First-principles data

[PET-MAD-S 1.6 (machine-learned potential)] hexagonal RuZr₃Hf₃Sb₂ [P6̄2m]: volume = 21.4 Å³ per atom